{"compound": "GaP(110), otherwise clean", "system": "reaction H2(g) + CH3* → H* + CH4(g) (exchange with a surface group; the molecule's H atom bonds to the surface group's C atom, and the rest of the molecule stays on the surface) at a surface Ga atom, hydrogen attached to an adjacent phosphorus atom, in-plane cell area 1.25 nm²", "method": "r2SCAN+rVV10", "remark": "not checked against measurements", "transition-state energy (relative to the separated reactants) [eV]": 1.18, "reverse barrier (from the adsorbed products) [eV]": 1.42}
{"compound": "α-quartz SiO2(0001) with 9.7 geminal silanols per nm²", "system": "etch step (*O)2SiF2 + HF(g) + H2O(g) → (*O)SiF3 + *OH + H2O(g) (HF breaking the Si-O back bond, with H2O as the proton's relay), 1.44 nm² cell", "method": "ωB97M-V//r2SCAN+rVV10 with a CCSD(T) cluster correction", "remark": "r2SCAN+rVV10 missed its lab check on barriers; a higher saddle may lie on the way; a lower path may exist; the saddle covers only a later part of the step", "transition-state energy (relative to the separated reactants) [eV]": 0.16}
{"compound": "H12Si108 model of a-Si:H with 10% H", "system": "reaction Si-Si + H2S → Si-SH + H-Si of one molecule with one Si-Si bond, attack on Si bonded to 4 Si at one representative 2.41 Å bond, displacing Si bonded to 4 Si at 90°, 107° and 118° to the breaking bond", "method": "r2SCAN+rVV10", "remark": "barely checked against measurements; a learned potential made the glass; some cells of the glass have a lower form; probably about 0.2 eV too low, to judge by coupled cluster on molecules", "transition-state energy (relative to the free gas and the empty glass) [eV]": 1.58}
{"compound": "SiO2 glass with six Si atoms per OH group (represented by Si36O75H6)", "system": "reaction Si-O + CH3OH → Si-OCH3 + H-O of one molecule with one Si-O bond, at a typical Si–O–Si linkage of 156°, breaking bond 1.61 Å, target Si bonded to 4 O, leaving O to 2 Si", "method": "PBE0-D3(BJ) on r2SCAN+rVV10 geometries", "remark": "barely checked against measurements; the glass is a bond-switching model; probably about 0.2 eV too low, to judge by coupled cluster on molecules", "transition-state energy (relative to the free gas and the empty glass) [eV]": 1.64, "activation barrier (from the molecule's lowest state beside the bond) [eV]": 2.05}